DFT results

AgP2BiS6, Pb on the P site (Pb_P) (site 1 of 2) in a sheet, site fraction 1/6 by hybrid DFT (HSE06) → ionization potential 6.68 eV